Computed values

the reaction MoO2F* → MoO2* + F* on Mo(110) precovered with 16.9 Si per nm², 1.12 nm² cell | rev-vdW-DF2 (remark: this method missed its lab check on clean surfaces' barriers; the barrier may be too high, as the path starts above the reactants' lowest state) | reverse activation barrier from the separately adsorbed products: 1.20 eV | energy of the transition state less that on the clean surface, both relative to the gas: 2.15 eV
H2O(ads) → OH(ads) + H(ads) on Ir(111) at an O precoverage of 9.7 nm⁻², 1.03 nm² cell | RPBE//rev-vdW-DF2 (remark: the layer rearranges into a higher form than its reference, and a lower one may exist; the search may have missed a lower arrangement of the layer) | reverse activation barrier from the separately adsorbed products: 0.29 eV | energy of the transition state relative to the gas-phase reactant: 1.55 eV | energy of the transition state less that on the clean surface, both relative to the gas: 0.76 eV